Crystal & System & Functional & Remark & Minimum segregation energy over all sites, relative to the most stable bulk Mo site (negative if bound) [eV] \\
\hline
Si at a symmetric tilt GB (Σ11, GB plane (113), rotation axis [1-10]) in Mo (bcc) & solute coverage 1.01 atoms/nm² & r2SCAN & this method missed its lab check & -1.39 \\